rhombohedral Ru3Pt5Co2Si5 (R3m, #160) was studied in DFT-r2SCAN, where its formation energy equals 0.01 eV per atom.
orthorhombic NiMg2O3 (Immm, #71) was studied in rigid-ion Morse (force field), where its bulk modulus equals 176 GPa.